Simulation summary

monoclinic PaInO4 [P2/c], neutral O vacancy defect (VO), oxygen-rich environment / r²SCANh / defect formation energy 4.67 eV
orthorhombic Pd3Ni3Mo2W [Pmmm], neutral Ni vacancy defect (VNi), nickel-rich environment / r²SCAN / defect formation energy 1.94 eV
tetragonal PtMg9Si10P20 [I-4], neutral Mg vacancy defect (VMg), magnesium-rich environment / r²SCAN / defect formation energy 3.95 eV
rhombohedral BiPb2KSe2S2 [R-3m], neutral Pb vacancy defect (VPb), lead-rich environment / r²SCAN / defect formation energy 3.19 eV
NiCr7N8 [P4/mmm], neutral N vacancy, N-rich / r²SCAN / defect formation energy 0.69 eV
trigonal Mn4Sr3NaO12 [P-3m1], neutral O vacancy defect (VO), oxygen-rich environment / r²SCAN / defect formation energy -0.02 eV
Mg2Ni3Pt [R-3m], neutral Mg vacancy, Mg-rich / r²SCAN / defect formation energy 2.28 eV
orthorhombic SnCdSe2 [Cmc2_1], neutral Cd vacancy defect (VCd), cadmium-rich environment / r²SCAN / defect formation energy 2.79 eV